Computed values

When the etch step (*O)SiF3 + HF(g) + HF(g) → *OH + HF(g) + SiF4(g) (HF breaking the last Si-O back bond, with a second HF as the proton's relay; once the site has reacted with 2 HF) on α-quartz SiO2(10-10) with 7.6 vicinal silanols per nm² (1.31 nm² supercell) is calculated with r2SCAN+rVV10, the computed gap of the thin slab with its surface states (before the step) is 6.17 eV and the computed gap of the thin slab with its surface states (after the step, with any gaseous product gone) is 6.36 eV. When the etch step (*N)2(*NH)SiH + H2O(g) → (*N)2(*NH)Si(OH) + H2(g) (H2O replacing H) on β-Si3N4(0001) with 6.0 Si-H and 6.0 NH per nm² (1.50 nm² supercell) is calculated with HSE06-D3(BJ)//r2SCAN+rVV10, the computed gap of the thin slab with its surface states (before the step) is 4.91 eV, the highest occupied level of the slab (before the step, relative to vacuum) is -5.74 eV, the lowest unoccupied level of the slab (before the step, relative to vacuum) is -0.83 eV, the computed gap of the thin slab with its surface states (at the transition state) is 4.96 eV, the computed gap of the thin slab with its surface states (after the step, with any gaseous product gone) is 4.83 eV and the highest occupied level of the slab (after the step, with any gaseous product gone, relative to vacuum) is -5.61 eV. We ran HSE06-D3(BJ)//r2SCAN+rVV10 on the etch step (*Si)(*SiH)2Si(CH3) + HCl(g) → (*Si)(*SiH)SiCl(CH3) + *SiH2 (HCl breaking the Si-Si chain bond) on Si(110):H (1 H per top Si) (1.25 nm² supercell) (remark: its k-points omit Γ, so the gap may be too wide) and found that its computed gap of the thin slab with its surface states (before the step) is 2.51 eV, its highest occupied level of the slab (before the step, relative to vacuum) is -5.43 eV, its lowest unoccupied level of the slab (before the step, relative to vacuum) is -2.92 eV, its computed gap of the thin slab with its surface states (at the transition state) is 2.41 eV and its computed gap of the thin slab with its surface states (with the products adsorbed) is 2.27 eV.